[PBE segregation energy in McLean's isotherm] Cu_(1−x)Zr_x (x = 0.5%) with 30 nm crystallites and Σ5(310) grain boundaries: in-grain solute concentration cg = 0.117 at%
[PBE segregation energy in McLean's isotherm] Cu_(1−x)Zr_x (x = 0.105%) with 120 nm crystallites and Σ5(310) grain boundaries: in-grain solute concentration cg = 0.009 at%
[PBE segregation energy in McLean's isotherm] Cu_(1−x)Y_x (x = 0.15%) with 120 nm crystallites and Σ5(310) grain boundaries: in-grain solute concentration cg = 0.054 at%
[PBE segregation energy in McLean's isotherm] Cu_(1−x)Zr_x (x = 0.23%) with 60 nm crystallites and Σ5(310) grain boundaries: in-grain solute concentration cg = 0.039 at%
[PBE segregation energy in McLean's isotherm] Al_(1−x)Ca_x (x = 0.15%) with 200 nm crystallites and Σ5(310) grain boundaries: in-grain solute concentration cg = 0.086 at%
[PBE segregation energy in McLean's isotherm] Cu_(1−x)Zr_x (x = 0.35%) with 20 nm crystallites and Σ5(310) grain boundaries: in-grain solute concentration cg = 0.000 at%
[PBE with saddles] copper alloyed with 0.2% niobium (Σ5(100) twist GBs, grain size d = 200 nm): in-grain solute concentration cg = 0.164 at%, energy change on segregation = -0.620 eV, log₁₀ of the time to failure in hours = 3.97
[PBE segregation energy in McLean's isotherm] Cu with 0.09% Zr, 200 nm grains and Σ5(310) boundaries: in-grain solute concentration cg = 0.033 at%